First-principles data

crystal	symmetry	case	theory	average nearest-neighbour interatomic distance [Å]	separation of the film's two opposite outermost atomic planes [Å]	separation of the closest pair of atoms [Å]
wurtzite ZnO(10-10) surface	#186	film thickness 8.4 Å	DFT (PBEsol)	1.904	6.580	1.848